DFT results

Q: What does LAK on r2SCAN geometries give for a Zn atom (bonded to 5 O; 3.39 Å from the defect) at an O vacancy holding one H (charge +1; as H on metal; the missing O was bonded to 2 In, 1 Ga and 1 Zn; nearest metals Ga at 1.8 Å, Zn at 2.2 Å, In at 2.6 Å, In at 2.8 Å and Ga at 3.3 Å) in amorphous phase of InGaZnO4 (270 K/ps quench) (remark: such values missed their lab check; a learned potential made the glass)?
A: The ⁶⁷Zn C_Q is 13.2 MHz.